Relaxed structures from a DFT study of a Si vacancy near the interface of Si4O5N2 on Si(001)

They can include metastable forms and reference structures, such as a clean host or a free molecule. Learned potentials proposed many of the starting structures, and made any amorphous part.

A periodic cell (H6N22O54Si153, charge -2), relaxed in r2SCAN:
235
Lattice="11.5491 0 0 0 11.5491 0 -0.5436 -0.5228 28.8671" pbc="T T T"
O 10.889 7.29 0.163
O 0.373 11.349 0.325
O 3.276 11.318 0.344
Si 10.277 11.419 0.529
Si 9.283 3.838 0.589
O 5.131 6.028 0.622
Si 2.175 3.56 0.677
Si 4.548 7.538 0.682
Si 4.919 11.248 0.659
Si 5.166 3.28 0.855
Si 9.449 7.446 1.017
Si 2.248 7.59 1.044
Si 1.821 11.35 1.154
Si 9.535 1.787 1.845
O 5.516 8.079 1.873
Si 9.525 9.576 1.99
Si 5.443 5.234 2.072
Si 1.77 5.524 2.052
Si 5.445 1.456 2.177
Si 9.357 5.516 2.246
Si 1.81 1.829 2.262
Si 5.497 9.667 2.337
Si 1.79 9.422 2.416
Si 7.552 1.716 3.306
Si 7.368 5.597 3.447
Si 7.588 9.647 3.432
Si 11.326 1.856 3.451
Si 3.619 5.556 3.548
Si 11.376 5.556 3.461
Si 11.309 9.451 3.554
Si 3.651 1.717 3.687
Si 3.647 9.566 3.798
Si 7.468 7.6 4.747
Si 7.466 3.648 4.779
Si 11.33 11.444 4.831
Si 7.553 -0.073 4.869
Si 11.341 3.703 4.901
Si 3.658 7.506 4.93
Si 11.32 7.493 4.856
Si 3.656 3.686 4.971
Si 3.578 11.443 5.128
Si 9.382 3.703 6.216
Si 5.61 7.544 6.231
Si 9.374 7.521 6.188
Si 9.453 -0.109 6.251
Si 1.698 3.688 6.299
Si 5.611 3.674 6.262
Si 1.689 7.524 6.25
Si 5.618 11.424 6.267
Si 1.596 11.429 6.356
Si 5.6 1.768 7.639
Si 9.428 1.796 7.627
Si 5.625 5.621 7.614
Si 9.375 5.626 7.61
Si 1.632 9.443 7.634
Si 5.582 9.474 7.595
Si 9.417 9.467 7.565
Si 1.648 1.804 7.704
Si 1.68 5.627 7.66
Si 3.612 9.476 8.917
Si 7.509 9.483 8.949
Si 3.644 1.752 8.955
Si 7.515 1.78 8.992
Si 3.658 5.626 8.96
Si 7.5 5.62 9.035
Si 11.287 5.627 9.034
Si 11.276 9.412 9.04
Si 11.288 1.847 9.09
Si 3.645 -0.175 10.313
Si 7.516 -0.155 10.34
Si 11.349 -0.161 10.343
Si 3.641 3.668 10.298
Si 3.602 7.581 10.308
Si 7.508 7.599 10.343
Si 7.555 3.67 10.375
Si 11.219 3.77 10.503
Si 11.206 7.504 10.487
Si 5.576 3.688 11.63
Si 5.547 7.637 11.632
Si 1.747 -0.178 11.708
Si 5.562 -0.164 11.683
Si 9.448 -0.13 11.706
Si 1.735 3.683 11.676
Si 1.695 7.518 11.715
Si 9.255 7.458 11.932
Si 9.3 3.898 11.982
Si 5.777 5.676 12.866
Si 5.585 1.762 13.023
Si 1.744 1.754 13.065
Si 9.443 1.787 13.064
Si 1.809 5.57 13.05
Si 1.788 9.453 13.096
Si 5.629 9.514 13.117
Si 9.432 9.52 13.083
Si 8.117 5.7 13.433
Si 11.259 5.36 14.081
Si 3.85 5.675 14.267
Si -0.177 1.706 14.448
Si 7.507 1.737 14.397
Si 3.688 1.813 14.421
Si -0.166 9.38 14.416
Si 3.721 9.458 14.514
Si 7.574 9.606 14.532
Si 7.519 3.974 15.055
Si 7.684 7.405 15.31
Si -0.072 7.26 15.449
Si 3.693 3.817 15.707
Si -0.171 -0.25 15.801
Si 3.75 -0.101 15.801
Si -0.174 3.646 15.793
Si 3.81 7.468 15.833
Si 7.634 -0.017 16.059
Si 5.764 4.465 16.619
Si 9.143 3.851 16.66
Si 9.537 7.062 16.695
Si 5.925 6.799 16.758
Si 1.744 6.868 16.874
Si 1.762 0.179 17.008
H 1.743 1.676 17.044
Si 1.778 4.373 17.037
Si 5.598 -0.031 17.289
N 9.318 5.411 17.375
Si 9.7 -0.026 17.462
O 8.347 2.733 17.672
O 6.151 3.98 18.194
O 1.427 7.832 18.198
O 5.388 10.132 18.215
O 6.467 7.004 18.318
N 5.663 1.37 18.404
N 9.788 7.632 18.362
O 10.259 1.124 18.541
Si 6.952 2.607 18.512
O 9.518 10.25 18.463
O 2.06 3.735 18.555
Si 9.726 6.004 18.892
Si 1.87 -0.043 19.335
O 11.149 5.448 19.447
Si 9.418 8.93 19.377
Si 4.45 9.957 19.546
N 3.584 -0.085 19.619
O 3.443 8.68 19.575
Si 1.832 8.376 19.653
Si 4.566 1.344 19.768
Si 7.178 7.071 19.765
N 1.075 1.501 19.946
Si 10.9 1.329 20.026
O 7.45 2.324 20.032
Si 1.953 3.056 20.018
N 7.829 8.669 19.987
N 1.21 9.994 20.036
N 8.513 5.935 20.084
N 3.507 2.534 20.584
O 1.369 7.115 20.666
O 10.394 9.022 20.738
O 7.593 -0.299 20.78
Si 0.458 5.715 20.797
H 6.128 6.827 20.762
O 5.439 9.718 20.809
O 10.641 0.006 20.92
O 10.192 2.513 20.896
O 1.339 4.309 20.973
Si 7.046 9.746 21.036
Si 7.087 1.201 21.169
Si -0.081 10.189 21.154
N 5.412 1.183 21.319
Si 9.017 5.663 21.688
N 10.753 5.889 22.017
H 2.969 0.493 22.089
Si 3.922 1.606 22.06
Si 9.275 2.689 22.24
O 8.645 4.172 22.199
O 8.02 1.668 22.406
O 8.076 6.684 22.539
O 7.335 9.271 22.582
O 0.552 10.351 22.663
Si 7.226 7.822 23.295
O 5.631 7.449 23.366
O 3.974 2.036 23.643
O 10.163 2.464 23.57
H 1.274 4.774 23.717
Si 10.946 6.171 23.705
O 10.783 7.756 24.074
Si 1.001 10.887 24.148
H 7.054 4.396 24.329
N 0.841 5.467 24.314
O 3.218 8.093 24.347
O 2.504 -0.058 24.372
O 9.636 5.545 24.456
O 0.036 0.548 24.609
Si 4.703 7.519 24.691
Si 3.579 1.044 24.912
Si 10.477 1.671 24.936
N 7.82 7.755 24.91
N 0.87 9.489 25.133
N 7.099 4.952 25.172
Si 8.371 6.093 25.311
Si 10.896 8.759 25.349
O 4.897 0.263 25.444
O 4.597 6.029 25.369
O 9.776 9.918 25.454
O 9.2 0.924 25.605
Si 2.185 8.502 25.553
N 5.365 8.62 25.837
O 10.998 2.775 25.987
Si 1.328 5.548 25.968
Si 7.049 8.835 26.034
N 7.258 10.559 26.04
O 3.023 1.963 26.126
Si 5.723 5.144 26.174
O 1.798 7.075 26.224
Si 8.887 11.023 26.261
O 2.461 4.473 26.4
Si 5.912 -0.083 26.68
O 10.874 7.912 26.722
O 2.948 9.372 26.67
N 5.082 3.677 26.812
N 8.853 6.161 26.939
Si 3.386 3.29 27.026
N -0.017 5.252 27.011
Si 4.442 9.096 27.196
O 6.465 1.301 27.323
Si -0.416 3.611 27.358
O 6.28 6.036 27.422
Si 10.441 6.511 27.428
O 7.448 8.381 27.549
N 5.081 10.535 27.908
O 9.211 11.025 27.853
Si 6.055 2.755 27.957
Si 7.614 6.796 27.953
O 0.701 2.836 28.218
O 4.365 7.881 28.242
O 9.859 3.589 28.32
O 7.41 3.448 28.5
H 1.185 7.31 28.554
N 3.167 2.987 28.74

A periodic cell (H6N22O54Si153, charge -1, net moment 1 μB), relaxed in r2SCAN:
235
Lattice="11.5491 0 0 0 11.5491 0 -0.5436 -0.5228 28.8671" pbc="T T T"
O 10.898 7.286 0.158
O 0.383 11.34 0.328
O 3.287 11.31 0.348
Si 10.287 11.412 0.524
Si 9.289 3.833 0.579
O 5.135 6.02 0.617
Si 2.18 3.555 0.674
Si 4.559 7.532 0.676
Si 4.93 11.243 0.654
Si 5.169 3.272 0.849
Si 9.458 7.441 1.01
Si 2.261 7.587 1.046
Si 1.832 11.344 1.154
Si 9.543 1.782 1.837
O 5.538 8.069 1.863
Si 9.539 9.569 1.985
Si 5.451 5.226 2.063
Si 1.781 5.521 2.051
Si 5.453 1.449 2.175
Si 9.368 5.51 2.238
Si 1.82 1.823 2.262
Si 5.517 9.657 2.325
Si 1.807 9.419 2.421
Si 7.562 1.708 3.299
Si 11.333 1.849 3.446
Si 7.379 5.588 3.438
Si 7.603 9.638 3.424
Si 3.632 5.548 3.543
Si 11.386 5.551 3.454
Si 11.321 9.446 3.55
Si 3.661 1.705 3.687
Si 3.675 9.556 3.792
Si 7.483 7.59 4.737
Si 7.478 3.639 4.77
Si 11.333 7.486 4.849
Si 11.339 11.438 4.828
Si 7.566 -0.083 4.861
Si 11.352 3.697 4.893
Si 3.677 7.496 4.925
Si 3.671 3.677 4.964
Si 3.604 11.427 5.129
Si 9.393 3.694 6.207
Si 1.705 7.514 6.237
Si 5.63 7.536 6.227
Si 9.386 7.512 6.179
Si 9.459 11.431 6.248
Si 1.709 3.676 6.285
Si 5.626 3.665 6.256
Si 1.613 11.403 6.34
Si 5.645 11.425 6.276
Si 9.444 1.789 7.621
Si 1.697 5.618 7.643
Si 5.644 5.611 7.608
Si 9.392 5.617 7.599
Si 1.622 9.421 7.633
Si 5.587 9.466 7.59
Si 9.416 9.454 7.56
Si 1.694 1.779 7.671
Si 5.647 1.774 7.654
Si 3.679 1.749 8.944
Si 3.673 5.623 8.944
Si 3.606 9.481 8.899
Si 7.51 9.497 8.947
Si 7.56 1.824 9.035
Si 11.337 1.776 9.032
Si 7.522 5.62 9.03
Si 11.306 5.593 9.016
Si 11.257 9.366 9.051
Si 3.649 -0.175 10.302
Si 7.521 -0.141 10.338
Si 3.723 3.67 10.284
Si 3.561 7.585 10.277
Si 7.457 7.6 10.327
Si -0.191 11.35 10.335
Si 7.672 3.731 10.446
Si 11.341 3.682 10.41
Si 11.163 7.439 10.511
Si 1.81 3.64 11.641
Si 5.648 3.723 11.641
Si 5.489 7.685 11.604
Si 1.753 -0.197 11.7
Si 9.453 -0.159 11.692
Si 5.562 -0.139 11.672
Si 1.666 7.504 11.706
Si 9.566 3.866 11.963
Si 9.148 7.436 11.959
Si 5.637 5.742 12.854
Si 5.595 1.789 13.013
Si 9.497 1.764 13.043
Si 1.778 5.535 13.002
Si 1.761 1.735 13.06
Si 1.769 9.437 13.089
Si 5.599 9.547 13.113
Si 9.398 9.508 13.098
Si 7.836 6.007 13.661
Si 11.236 5.252 14.042
Si 7.536 1.805 14.345
Si 3.761 5.683 14.289
Si 3.7 1.815 14.414
Si -0.188 9.351 14.405
Si -0.16 1.652 14.452
Si 3.694 9.467 14.513
Si 7.538 9.707 14.534
Si 7.553 4.046 15.033
Si -0.147 7.207 15.389
Si 7.586 7.574 15.471
Si 3.693 3.812 15.708
Si 3.74 -0.093 15.796
Si -0.186 3.594 15.793
Si 3.742 7.482 15.842
Si -0.177 11.254 15.813
Si 7.631 0.072 16.046
Si 5.764 4.501 16.604
Si 9.142 3.867 16.661
Si 9.506 7.075 16.714
Si 5.832 6.833 16.835
Si 1.678 6.856 16.855
Si 1.753 0.171 17.005
H 1.701 1.668 17.016
Si 1.768 4.363 17.03
Si 5.588 -0.004 17.278
N 9.294 5.423 17.379
Si 9.686 -0.021 17.462
O 8.323 2.734 17.626
O 6.158 3.996 18.163
O 1.363 7.842 18.159
O 5.394 10.15 18.192
N 5.64 1.393 18.387
O 6.359 6.994 18.397
N 9.782 7.641 18.363
O 10.249 1.13 18.532
Si 6.94 2.614 18.495
O 2.03 3.72 18.537
O 9.468 10.254 18.451
Si 9.709 6.013 18.901
Si 1.861 -0.041 19.331
O 11.133 5.446 19.437
Si 9.395 8.938 19.379
O 3.417 8.691 19.493
Si 4.438 9.96 19.514
N 3.577 -0.08 19.598
Si 1.807 8.381 19.613
Si 4.552 1.353 19.76
Si 7.149 7.068 19.81
N 1.065 1.498 19.937
Si 10.89 1.331 20.024
O 7.452 2.32 20.004
Si 1.939 3.054 20.013
N 7.809 8.666 19.985
N 1.195 9.996 20.017
N 8.497 5.939 20.088
N 3.495 2.54 20.572
O 1.362 7.115 20.625
O 10.381 9.028 20.727
O 7.57 -0.301 20.762
Si 0.449 5.718 20.785
H 6.129 6.828 20.836
O 5.414 9.706 20.783
O 10.629 0.004 20.907
O 10.187 2.517 20.891
O 1.33 4.312 20.954
Si 7.021 9.746 21.032
Si -0.088 10.191 21.149
Si 7.081 1.204 21.152
N 5.405 1.195 21.3
Si 9.015 5.669 21.695
N 10.753 5.894 22.009
H 2.966 0.498 22.074
Si 3.918 1.612 22.055
Si 9.271 2.693 22.238
O 8.639 4.175 22.193
O 8.015 1.67 22.386
O 8.082 6.7 22.534
O 7.311 9.277 22.575
O 0.554 10.351 22.648
Si 7.221 7.827 23.298
O 5.631 7.442 23.366
O 3.977 2.035 23.636
O 10.153 2.466 23.568
H 1.256 4.75 23.723
Si 10.95 6.174 23.702
O 10.789 7.758 24.068
Si 1.004 10.887 24.139
H 7.051 4.399 24.327
N 0.844 5.466 24.307
O 3.221 8.094 24.344
O 2.506 -0.056 24.358
O 9.634 5.549 24.443
O 0.035 0.549 24.587
Si 4.703 7.518 24.692
Si 3.582 1.042 24.907
Si 10.481 1.671 24.932
N 7.823 7.76 24.907
N 0.873 9.492 25.124
N 7.099 4.956 25.169
Si 8.373 6.096 25.307
Si 10.899 8.761 25.344
O 4.9 0.262 25.438
O 4.595 6.029 25.374
O 9.78 9.919 25.448
Si 2.187 8.504 25.549
O 9.207 0.926 25.608
N 5.368 8.62 25.835
O 11.017 2.771 25.979
Si 1.332 5.548 25.964
Si 7.051 8.836 26.034
N 7.263 10.56 26.038
O 3.026 1.962 26.119
Si 5.724 5.145 26.174
O 1.797 7.076 26.217
Si 8.893 11.023 26.259
O 2.462 4.471 26.398
Si 5.916 -0.083 26.675
O 10.877 7.913 26.717
O 2.949 9.373 26.668
N 5.085 3.677 26.81
N 8.857 6.162 26.934
Si 3.389 3.288 27.021
N -0.013 5.25 27.006
Si 4.443 9.096 27.192
O 6.47 1.3 27.319
Si -0.411 3.609 27.351
O 6.284 6.035 27.423
Si 10.446 6.511 27.422
O 7.451 8.381 27.549
Si 7.619 6.796 27.949
N 5.085 10.535 27.904
O 9.221 11.019 27.851
Si 6.057 2.752 27.953
O 0.698 2.835 28.224
O 4.366 7.881 28.238
O 9.855 3.579 28.301
O 7.407 3.446 28.507
H 1.194 7.309 28.558
N 3.17 2.98 28.736

A periodic cell (H6N22O54Si153), relaxed in r2SCAN:
235
Lattice="11.5491 0 0 0 11.5491 0 -0.5436 -0.5228 28.8671" pbc="T T T"
O 10.907 7.293 0.153
O 0.398 11.346 0.339
O 3.3 11.319 0.357
Si 10.302 11.416 0.526
Si 9.298 3.839 0.571
O 5.143 6.033 0.622
Si 2.187 3.568 0.676
Si 4.572 7.546 0.681
Si 4.944 11.252 0.652
Si 5.173 3.281 0.845
Si 9.47 7.449 1.005
Si 2.275 7.608 1.059
Si 1.847 11.356 1.163
Si 9.557 1.79 1.835
O 5.549 8.08 1.873
Si 9.559 9.575 1.988
Si 5.464 5.234 2.062
Si 1.797 5.536 2.055
Si 5.466 1.461 2.175
Si 9.386 5.517 2.232
Si 1.834 1.837 2.269
Si 5.537 9.67 2.326
Si 1.831 9.438 2.443
Si 7.577 1.72 3.296
Si 11.345 1.862 3.446
Si 7.396 5.597 3.433
Si 7.623 9.649 3.426
Si 3.65 5.562 3.547
Si 11.4 5.564 3.454
Si 11.338 9.461 3.558
Si 3.679 1.72 3.691
Si 3.707 9.578 3.81
Si 7.502 7.6 4.734
Si 7.497 3.652 4.769
Si 11.351 7.498 4.85
Si 11.354 11.457 4.833
Si 7.586 -0.068 4.86
Si 11.368 3.71 4.892
Si 3.702 7.51 4.93
Si 3.692 3.692 4.97
Si 3.637 11.455 5.148
Si 9.41 3.709 6.207
Si 1.724 7.526 6.235
Si 9.404 7.526 6.179
Si 5.656 7.55 6.232
Si 5.684 -0.09 6.3
Si 9.473 -0.1 6.253
Si 1.726 3.688 6.284
Si 5.65 3.683 6.262
Si 1.633 11.415 6.34
Si 9.467 1.811 7.629
Si 1.721 5.63 7.639
Si 5.669 5.623 7.616
Si 9.413 5.631 7.598
Si 1.631 9.431 7.63
Si 5.599 9.484 7.588
Si 9.424 9.469 7.558
Si 1.729 1.791 7.669
Si 5.702 1.816 7.692
Si 3.713 1.756 8.946
Si 3.695 5.633 8.942
Si 3.614 9.493 8.892
Si 7.518 9.532 8.944
Si 11.367 1.762 9.021
Si 11.329 5.606 9.011
Si 7.552 5.656 9.041
Si 11.262 9.371 9.046
Si 7.628 1.885 9.101
Si 3.661 -0.17 10.3
Si 7.529 -0.116 10.348
Si 3.79 3.677 10.274
Si 3.554 7.596 10.265
Si 7.437 7.636 10.321
Si -0.178 11.346 10.337
Si -0.107 3.676 10.376
Si 7.75 3.831 10.539
Si 11.15 7.445 10.509
Si 1.883 3.61 11.626
Si 5.469 7.706 11.601
Si 1.764 -0.208 11.699
Si 9.46 -0.162 11.686
Si 5.566 -0.129 11.675
Si 5.688 3.745 11.673
Si 1.655 7.505 11.691
Si 9.772 3.828 12.026
Si 9.107 7.459 11.957
Si 5.57 5.768 12.863
Si 5.604 1.794 13.018
Si 1.76 5.514 12.956
Si 1.775 1.715 13.064
Si 9.523 1.73 13.085
Si 1.762 9.423 13.087
Si 9.379 9.515 13.11
Si 5.586 9.557 13.118
Si 7.732 6.087 13.732
Si 11.198 5.129 13.978
Si 3.702 5.677 14.305
Si 3.708 1.803 14.418
Si 7.537 1.819 14.351
Si -0.202 9.315 14.391
Si -0.139 1.582 14.474
Si 3.679 9.464 14.515
Si 7.519 9.732 14.544
Si 7.527 4.065 15.032
Si -0.237 7.143 15.323
Si 7.532 7.621 15.532
Si 3.679 3.796 15.712
Si 3.734 -0.101 15.8
Si -0.225 3.531 15.791
Si 3.698 7.481 15.846
Si -0.179 11.19 15.835
Si 7.626 0.087 16.054
Si 5.74 4.503 16.613
Si 9.106 3.854 16.663
Si 9.459 7.056 16.723
Si 1.627 6.825 16.825
Si 5.779 6.833 16.869
Si 1.747 0.148 17.01
H 1.667 1.644 16.992
Si 1.743 4.336 17.019
Si 5.577 -0.01 17.28
N 9.267 5.405 17.38
Si 9.674 -0.041 17.47
O 8.293 2.717 17.615
O 1.3 7.83 18.108
O 6.139 3.987 18.16
O 5.384 10.138 18.179
N 5.617 1.385 18.383
O 6.308 6.975 18.426
N 9.768 7.623 18.357
O 9.441 10.234 18.45
O 10.235 1.116 18.527
Si 6.915 2.601 18.499
O 1.979 3.686 18.518
Si 9.689 5.995 18.905
Si 1.847 -0.059 19.334
O 11.112 5.42 19.425
O 3.384 8.675 19.427
Si 9.376 8.919 19.383
Si 4.417 9.937 19.495
N 3.563 -0.101 19.593
Si 1.773 8.364 19.568
Si 4.532 1.336 19.761
Si 7.124 7.051 19.83
N 1.047 1.475 19.934
Si 10.872 1.31 20.027
O 7.434 2.309 20.002
Si 1.916 3.032 20.007
N 7.788 8.648 19.981
N 1.171 9.975 19.995
N 8.479 5.926 20.09
N 3.476 2.527 20.558
O 1.346 7.094 20.576
O 7.537 -0.314 20.746
O 10.369 9.005 20.722
Si 0.433 5.7 20.772
O 5.388 9.669 20.764
O 10.607 -0.022 20.898
O 10.172 2.498 20.889
O 1.315 4.295 20.938
H 6.114 6.81 20.862
Si 6.995 9.732 21.025
Si -0.1 10.17 21.146
Si 7.063 1.192 21.152
N 5.386 1.186 21.297
Si 9.007 5.66 21.7
N 10.747 5.888 22.001
H 2.943 0.502 22.07
Si 3.901 1.611 22.055
Si 9.259 2.68 22.241
O 8.63 4.164 22.19
O 8.004 1.655 22.381
O 8.078 6.699 22.531
O 7.293 9.272 22.566
O 0.561 10.344 22.634
Si 7.216 7.825 23.3
O 5.628 7.437 23.369
O 3.969 2.036 23.632
O 10.142 2.461 23.568
H 1.239 4.737 23.729
Si 10.95 6.177 23.697
O 10.788 7.763 24.053
Si 1.008 10.883 24.13
H 7.05 4.399 24.331
N 0.847 5.474 24.3
O 3.222 8.099 24.345
O 2.509 -0.058 24.354
O 9.633 5.552 24.435
O 0.036 0.545 24.567
Si 4.702 7.52 24.696
Si 3.583 1.042 24.907
Si 10.489 1.668 24.931
N 7.825 7.763 24.905
N 0.875 9.49 25.116
N 7.099 4.961 25.17
Si 8.374 6.098 25.305
Si 10.9 8.761 25.335
O 4.906 0.269 25.435
O 4.595 6.035 25.382
O 9.782 9.92 25.445
O 9.221 0.928 25.62
Si 2.189 8.506 25.55
N 5.371 8.627 25.835
O 11.041 2.769 25.97
Si 1.335 5.551 25.96
Si 7.055 8.842 26.034
N 7.269 10.566 26.04
O 3.029 1.961 26.121
Si 5.726 5.151 26.177
O 1.802 7.077 26.218
Si 8.901 11.023 26.262
O 2.463 4.47 26.391
Si 5.923 -0.074 26.672
O 10.883 7.909 26.704
O 2.949 9.376 26.671
N 5.087 3.681 26.81
N 8.861 6.164 26.932
Si 3.392 3.291 27.016
N -0.009 5.25 27.003
Si 4.446 9.106 27.191
O 6.479 1.307 27.318
Si -0.404 3.607 27.344
O 6.287 6.039 27.427
Si 10.45 6.511 27.416
O 7.457 8.386 27.548
Si 7.624 6.801 27.947
N 5.09 10.545 27.902
O 9.233 11.012 27.855
Si 6.062 2.758 27.95
O 0.695 2.841 28.237
O 4.377 7.896 28.246
O 9.849 3.569 28.278
O 7.404 3.456 28.52
H 1.197 7.34 28.577
N 3.173 2.989 28.736

A periodic cell (H6N22O54Si153, charge +1, net moment 1 μB), relaxed in r2SCAN:
235
Lattice="11.5491 0 0 0 11.5491 0 -0.5436 -0.5228 28.8671" pbc="T T T"
O 10.908 7.291 0.158
O 0.4 11.344 0.357
O 3.303 11.321 0.377
Si 10.302 11.416 0.527
Si 9.299 3.841 0.571
O 5.146 6.032 0.63
Si 2.189 3.565 0.675
Si 4.578 7.548 0.683
Si 4.951 11.256 0.651
Si 5.175 3.279 0.841
Si 9.47 7.447 1.003
Si 2.279 7.606 1.058
Si 1.849 11.355 1.172
Si 9.559 1.792 1.845
O 5.551 8.082 1.879
Si 9.558 9.572 1.996
Si 5.467 5.232 2.065
Si 1.8 5.535 2.064
Si 5.473 1.465 2.183
Si 9.389 5.517 2.24
Si 1.836 1.841 2.283
Si 5.541 9.67 2.334
Si 1.834 9.429 2.453
Si 7.582 1.72 3.304
Si 7.399 5.595 3.437
Si 7.626 9.651 3.435
Si 11.347 1.861 3.453
Si 3.653 5.558 3.55
Si 11.402 5.56 3.457
Si 11.338 9.464 3.562
Si 3.685 1.718 3.695
Si 3.71 9.58 3.815
Si 7.505 7.6 4.74
Si 7.499 3.653 4.778
Si 11.359 11.454 4.848
Si 7.589 -0.067 4.87
Si 11.371 3.711 4.904
Si 3.706 7.506 4.935
Si 11.356 7.496 4.857
Si 3.694 3.691 4.978
Si 3.642 11.452 5.157
Si 9.412 3.708 6.215
Si 1.731 7.527 6.238
Si 9.406 7.527 6.183
Si 5.658 7.551 6.236
Si 5.688 -0.086 6.309
Si 9.474 -0.099 6.262
Si 1.731 3.686 6.29
Si 5.651 3.682 6.268
Si 1.641 11.416 6.349
Si 9.469 1.811 7.638
Si 1.724 5.63 7.644
Si 5.668 5.625 7.621
Si 9.418 5.631 7.604
Si 1.641 9.428 7.641
Si 5.604 9.486 7.596
Si 9.429 9.469 7.564
Si 1.732 1.791 7.68
Si 5.703 1.819 7.703
Si 3.697 5.633 8.948
Si 3.623 9.492 8.905
Si 7.522 9.532 8.949
Si 3.715 1.756 8.957
Si 11.368 1.763 9.028
Si 11.334 5.608 9.015
Si 7.552 5.656 9.043
Si 7.629 1.885 9.108
Si 11.267 9.373 9.05
Si 3.665 -0.169 10.312
Si 3.787 3.681 10.283
Si 3.56 7.591 10.278
Si 7.439 7.634 10.323
Si -0.174 11.347 10.342
Si 7.533 -0.115 10.353
Si -0.106 3.679 10.381
Si 7.75 3.831 10.542
Si 11.157 7.448 10.511
Si 1.878 3.612 11.637
Si 5.481 7.704 11.616
Si 1.763 -0.207 11.707
Si 9.463 -0.163 11.689
Si 5.573 -0.132 11.683
Si 5.69 3.742 11.679
Si 1.657 7.508 11.7
Si 9.771 3.829 12.03
Si 9.114 7.46 11.956
Si 5.566 5.758 12.874
Si 5.604 1.794 13.023
Si 1.76 5.522 12.963
Si 1.777 1.716 13.07
Si 9.525 1.728 13.088
Si 1.766 9.425 13.095
Si 9.383 9.515 13.115
Si 5.589 9.557 13.127
Si 7.745 6.087 13.734
Si 11.188 5.127 13.979
Si 3.7 5.678 14.316
Si 3.708 1.803 14.425
Si 7.542 1.816 14.357
Si -0.202 9.316 14.398
Si -0.139 1.579 14.48
Si 3.682 9.465 14.523
Si 7.524 9.733 14.551
Si 7.518 4.063 15.033
Si -0.232 7.144 15.325
Si 7.532 7.62 15.53
Si 3.673 3.794 15.716
Si 3.735 -0.101 15.806
Si -0.224 3.533 15.789
Si -0.175 11.191 15.841
Si 3.702 7.484 15.853
Si 7.627 0.086 16.06
Si 5.734 4.503 16.619
Si 9.103 3.853 16.669
Si 9.461 7.054 16.729
Si 1.63 6.828 16.834
Si 5.782 6.833 16.877
Si 1.749 0.151 17.018
H 1.666 1.647 16.989
Si 1.74 4.339 17.028
Si 5.577 -0.011 17.289
N 9.27 5.404 17.38
Si 9.677 -0.041 17.48
O 8.288 2.719 17.613
O 1.298 7.834 18.11
O 6.139 3.987 18.161
O 5.383 10.136 18.18
N 5.617 1.386 18.385
O 6.314 6.975 18.428
N 9.767 7.622 18.358
O 9.44 10.231 18.45
O 10.235 1.118 18.53
Si 6.912 2.6 18.505
O 1.977 3.683 18.52
Si 9.689 5.994 18.912
Si 1.848 -0.06 19.344
O 11.114 5.42 19.423
O 3.384 8.674 19.425
Si 9.375 8.918 19.389
Si 4.417 9.935 19.5
N 3.564 -0.102 19.594
Si 1.774 8.365 19.573
Si 4.532 1.336 19.767
Si 7.125 7.05 19.838
N 1.047 1.474 19.938
Si 10.872 1.31 20.034
O 7.436 2.308 20.003
Si 1.916 3.031 20.013
N 7.789 8.647 19.985
N 1.172 9.975 19.999
N 8.479 5.924 20.093
N 3.477 2.527 20.56
O 1.346 7.093 20.576
O 7.537 -0.315 20.747
O 10.371 9.002 20.723
Si 0.433 5.7 20.774
O 5.389 9.667 20.766
O 10.605 -0.025 20.899
O 10.171 2.498 20.893
O 1.315 4.296 20.939
H 6.11 6.806 20.864
Si 6.996 9.732 21.03
Si 7.065 1.191 21.157
Si -0.1 10.169 21.151
N 5.388 1.187 21.3
Si 9.007 5.658 21.706
N 10.748 5.887 22.003
H 2.945 0.502 22.073
Si 3.903 1.611 22.061
Si 9.259 2.681 22.247
O 8.63 4.164 22.194
O 8.005 1.654 22.384
O 8.079 6.7 22.532
O 7.295 9.273 22.57
O 0.561 10.342 22.638
Si 7.217 7.825 23.303
O 5.63 7.437 23.373
O 3.97 2.035 23.637
O 10.144 2.462 23.573
H 1.262 4.755 23.725
Si 10.952 6.176 23.699
O 10.787 7.76 24.058
Si 1.009 10.881 24.133
H 7.051 4.395 24.336
N 0.847 5.473 24.306
O 2.511 -0.062 24.359
O 9.634 5.549 24.438
O 3.223 8.099 24.351
O 0.037 0.544 24.569
Si 4.703 7.52 24.698
Si 3.583 1.039 24.91
Si 10.491 1.666 24.933
N 7.826 7.762 24.909
N 0.876 9.489 25.121
N 7.1 4.959 25.174
Si 8.376 6.096 25.307
Si 10.902 8.76 25.338
O 4.908 0.268 25.439
O 4.595 6.036 25.387
O 9.784 9.918 25.45
O 9.223 0.929 25.626
Si 2.19 8.505 25.556
N 5.373 8.627 25.839
O 11.045 2.764 25.976
Si 1.337 5.551 25.963
Si 7.057 8.841 26.037
N 7.273 10.565 26.046
O 3.031 1.957 26.127
Si 5.727 5.152 26.178
O 1.804 7.076 26.229
Si 8.904 11.023 26.263
O 2.463 4.469 26.4
Si 5.928 -0.074 26.672
O 10.883 7.91 26.712
O 2.949 9.375 26.679
N 5.088 3.681 26.814
N 8.861 6.162 26.936
Si 3.393 3.289 27.014
N -0.008 5.25 27.008
Si 4.448 9.107 27.191
O 6.485 1.307 27.322
Si -0.404 3.608 27.344
O 6.286 6.036 27.434
Si 10.451 6.511 27.417
O 7.457 8.386 27.554
Si 6.064 2.757 27.947
Si 7.623 6.8 27.946
N 5.09 10.548 27.906
O 9.239 11.014 27.86
O 0.69 2.84 28.246
O 9.848 3.57 28.28
O 4.382 7.903 28.255
O 7.401 3.456 28.532
H 1.194 7.343 28.58
N 3.174 2.985 28.74
